Calculated properties

Compound & Symmetry & System & Theory & Remark & Result \\
\hline
amorphous phase of In-Ga-Zn-O with 10:1:1 cation stoichiometry & - & In atom (bonded to 6 O; 3.17 Å from the defect) at interstitial H (charge -1; as H on metal; nearest metals In at 1.8 Å, In at 1.8 Å, In at 3.2 Å, In at 3.3 Å and In at 3.5 Å) & HSE06 on r2SCAN geometries & such values missed their lab check, which had only other elements; a learned potential made the glass; usually not the lowest form at this charge; includes a lasting rearrangement of the glass; the sign means little, as η is near 1 & QCC C_Q for In-115 -119 MHz \\
beta-Ga2O3 & C2/m & F on O's site next to a vacancy of Ga, charge +1, spin 3/2, on the Ga site with 4 O at a mean 1.84 Å and the O site with 3 Ga at a mean 1.91 Å, about Cs symmetry, nucleus: Ga with 6 O at 1.91 to 2.12 Å, 4.51 Å from the atom with the most spin & DFT-HSE06 & the ground state is unsure; the isotropic part lacks core polarization & ⁶⁹Ga isotropic hyperfine coupling -27.1 MHz; dipolar hyperfine coupling T(⁶⁹Ga) (A∥ = A$_{iso}$ + 2T) 0.43 MHz \\
Cu & Fm-3m & substitutional Mg-F pair (both on Cu sites), 108-site supercell & DFT-r2SCAN & - & Mg–F distance in the lowest-energy configuration found 1.90 Å \\
theta-Al$_{2}$O$_{3}$ & - & vacancy–vacancy defect pair (V$_\text{Al}$–V$_\text{O}$), charge -2, spin 1/2, on the Al site with 4 O at a mean 1.77 Å and the O site with 3 Al at a mean 1.83 Å, about Cs symmetry, nucleus: O with 3 Al at 1.77 to 1.89 Å, 1.86 Å from the atom with the most spin, mean of 2 alike & r2SCAN on HSE06 geometries & in a test radical the isotropic part was over 25% off the all-electron value & ¹⁷O hyperfine coupling (A$_{xx}$ + A$_{yy}$ + A$_{zz}$)/3 -19.2 MHz; uniaxial hyperfine constant b of the oxygen-17 nucleus (A∥ = a + 2b) -2.33 MHz \\
the reaction CH3NH2* → CH2NH2* + H* on Si-terminated CoSi2(111) & - & - & rev-vdW-DF2 & - & stretched C-H bond length in the TS geometry (bond breaking) 1.48 Å; imaginary frequency of the transition state (magnitude, rigid slab) 888 1/cm; q$_{Bader}$(ads) at the TS -0.27 e; zero-point energy correction to the forward activation energy -0.15 eV \\
the gas-phase protolysis TiF4 + HCl → TiClF3 + HF & - & - & PW6B95-D3(BJ)//ωB97X-D3(BJ) & the same calculation in ωB97M-V missed its lab check on activation energies & H(TS) − H(separated reactants) at 298 K on the singlet (S = 0) surface 50.7 kJ mol⁻¹ \\
HN(CH$_{3}$)$_{2}$(ads) on Al-terminated CuAl$_{2}$(001), θ phase & - & - & RPBE//rev-vdW-DF2 & the same calculation in rev-vdW-DF2 missed its lab check & energy of adsorption (negative = exothermic) -0.56 eV; reaction energy to form it from the gases CH$_{4}$, NH$_{3}$ and H$_{2}$ 1.63 eV \\
gas-phase dissociative electron attachment e⁻ + ZnCl(acac) → Zn(acac)⁻ + Cl & - & acac: acetylacetonato & r2SCAN-D4//ωB97X-D3(BJ) & not checked against measurements & thermochemical threshold at 0 K 3.31 eV \\
dissociation of adsorbed CHCHCHCC into adsorbed CHCHCH and C2 on Si-terminated hexagonal MoSi$_{2}$(10-11) & - & - & r2SCAN+rVV10//rev-vdW-DF2 & not checked against measurements & energy of reaction with all species adsorbed separately 0.55 eV \\
the gas-phase dissociative electron attachment e⁻ + InMe2(OMe) → InMe2 + OCH3⁻ & - & - & CCSD(T)//ωB97X-D3(BJ) & not checked against measurements & thermochemical threshold at 0 K 1.94 eV \\
Si$_{2}$N$_{2}$O & Cmc2$_{1}$ & germanium at the silicon position (Ge$_\text{Si}$), charge -1, spin 1/2, about C1 symmetry, nucleus: Ge with 1 O at 1.89 Å and 3 N at 1.89 to 1.95 Å, part of the defect and with the most spin & DFT-HSE06 & this charge is never the stable one; the isotropic part lacks core polarization & smallest-magnitude principal value of the ⁷³Ge hyperfine tensor -756 MHz; ⁷³Ge A-tensor principal component (second largest in magnitude) -760 MHz; principal ⁷³Ge HFCC of greatest magnitude -791 MHz \\
monoclinic HfO2(010) between TiN(001) electrodes with 7.5 more O per nm² & - & Hf atom (bonded to 7 O at 2.04 to 2.38 Å; 2.1 Å from the defect's centre; 3.2 Å into the monoclinic HfO2(010) from the electrode's outer plane) at an O vacancy (2.1 Å into the monoclinic HfO2(010) from the electrode's outer plane) in a stack & PBEsol ΔSCF on r2SCAN geometries & atoms' shifts narrowly missed their lab check; one small model of the interface; includes a wider rearrangement of the stack; the frozen core made Hf's shifts 21% too large in test molecules & Hf 4f CLS vs. the same atom with the defect absent 0.12 eV; initial-state Hf 4f binding energy shift relative to the same atom in the defect-free structure 0.07 eV; final-state (screening) contribution to the Hf 4f binding energy shift relative to the same atom in the defect-free structure 0.05 eV \\